Calculated properties

TlAgCd2Te4 (space group Pmn21) (temperature: 300, bands: hse06, carriers: electrons, doping: 19) was studied in perturbation theory (r2SCAN), where its electronic dielectric constant supplied to AMSET equals 10.4.

Sr₂AgSc₂Ge₂VO₁₂ (space group I4₁/acd, no. 142) (temperature: 300) was studied in r²SCAN, where its lattice contribution to the thermal conductivity at 300 K, maximized over direction (Boltzmann equation, r2SCAN functional) equals 2.00 W/m·K, its Tr(κ_L)/3 of the isotopically pure material at 300 K (BTE, r2SCAN functional) equals 1.75 W/m·K, its four-phonon scattering fraction for heat-carrying modes at 300 K from the Boltzmann transport equation with r2SCAN equals 18.4 %, its phonon mean free path at 50% cumulative lattice thermal conductivity at 300 K (BTE, r2SCAN) equals 4.0 nm, its lattice thermal conductivity κ_a at 300 K from r2SCAN BTE calculations equals 1.61 W/m·K and its lattice contribution to the thermal conductivity along b at 300 K (Boltzmann transport, r2SCAN meta-GGA) equals 1.61 W/m·K.